* bare TiN(100) slab, reaction CoCp2 → C10H9Co* + H* (by C-H scission, with the H going to the surface's N; CoCp2 = bis(cyclopentadienyl)cobalt), 1.16 nm² cell, gas at 10 Pa: transition-state theory on rev-vdW-DF2//r2SCAN+rVV10 (remark: this method missed its lab check on sticking probabilities; with estimated vibrations) log k (base 10, k in s⁻¹) for the surface reaction from the adsorbed state at 250 °C 2.1
* clean Ru(0001), reaction Hf(NMe2)4 → Hf(NMe2)3* + NMe2* (Hf(NMe2)4 = tetrakis(dimethylamido)hafnium) at a full inhibitor layer of pentanenitrile (bound by BuCN → C5H8N* + ½ H2; 2.5 per nm²), 1.57 nm² cell: r2SCAN+rVV10 (remark: an unconfirmed saddle; the inhibitors move aside, over an unknown barrier) reacting Hf–N bond distance at the saddle point 2.36 Å, reacting Hf–Ru bond distance at the saddle point 2.99 Å, reacting N–Ru bond distance at the saddle point 2.52 Å
* amorphous SiO₂ film surface with an areal OH density of 4.1/nm², reaction O-H* + Ru(tmm)(CO)3 → O-Ru(CO)3(tmm·H)* (Ru(tmm)(CO)3 = tricarbonyl(trimethylenemethane)ruthenium) at a full inhibitor layer of octylphosphonic acid (bound by OctPO3H2 + OH* → PC8H18O3* + H2O; 4.1 per nm²), less one molecule per cell,, 1.45 nm² cell, gas at 10 Pa: transition-state theory on HSE06-D3(BJ)//r2SCAN+rVV10 (remark: not checked against measurements; an unconfirmed saddle; one patch of a glass that a learned potential made; the reference layer relaxed to a lower form; the slab has a lower form; with estimated vibrations) log k (base 10, k in s⁻¹) for the surface reaction from the adsorbed state at 250 °C -7.7
* amorphous HfO₂ film surface with an areal OH density of 6.7/nm², reaction O-H* + Mo(NtBu)2(NMe2)2 → O-Mo(NtBu)2(NMe2)* + HNMe2 (Mo(NtBu)2(NMe2)2 = bis(tert-butylimido)bis(dimethylamido)molybdenum), 2.39 nm² cell: optB88-vdW//r2SCAN+rVV10 (remark: not checked against measurements; one patch of a glass that a learned potential made) ΔE_rxn (separated reactants → adsorbed products) -2.38 eV, E(separated products) − E(separated reactants) -1.40 eV, energy required to desorb the gaseous product 0.98 eV
* clean W(110), reaction MoO2Br2 → MoO2Br* + Br* at a full inhibitor layer of butanethiol (bound by BuSH → C4H9S* + ½ H2; 6.1 per nm²), 1.48 nm² cell, gas at 10 Pa: transition-state theory on r2SCAN+rVV10 (remark: not checked against measurements; from a constrained structure, not a true saddle; the inhibitors move aside, over an unknown barrier; the top may be a constrained point on the way into the layer; with estimated vibrations) log10(k_rev/s⁻¹) at 400 °C -8.7, log10 of the reaction probability per surface collision at 400 °C -20.1
* clean Cu(110), reaction Hf(NMe2)4 → Hf(NMe2)3* + NMe2* (Hf(NMe2)4 = tetrakis(dimethylamido)hafnium) at a full inhibitor layer of aniline (bound by aniline → C6H6N* + ½ H2; 3.7 per nm²), less one molecule per cell,, 1.08 nm² cell: r2SCAN+rVV10 (remark: not checked against measurements) energy of the transition state with respect to the separated reactants -0.64 eV, Ea from the adsorbed state 1.04 eV, ΔE_rxn (separated reactants → adsorbed products) -1.10 eV